Calculated properties

Calculations on monoclinic LiInCo₂O₄ in C2/m, No. 12 with PBEsol yield a volume of 9.8 Å3/atom.
Calculations on tetragonal Li₅InP in P4/mmm, No. 123 (using the Pd₅InP cell parameters) with WC yield a computed energy band gap of 0.00 eV.
Experimentally, Sb (R-3m) has a melting point of 904 K (rhombohedral). Calculations on rhombohedral Sb with PBEsol yield a melting temperature T_m of 754.2 K.
With SCAN, we obtain for rock salt LiCl in Fm3̄m, No. 225 a m_e* of 0.47 m₀.